DFT (PBEsol) gives the band of the antisymmetric C-H stretch of CH3 bonded to Si (2 modes per cell) at the reacting site after the step SiH3CH3(g) → SiH2CH3* + H* (at the two atoms of one dimer (bare Ge and bare Ge)) on Si(001)-2×1 with adsorbed H on all spectator sites (simulation cell of 2.4 nm²) (remark: the product may have lower forms) a mean internuclear distance r of the bonds taking part in the stretch of 1.102 Å.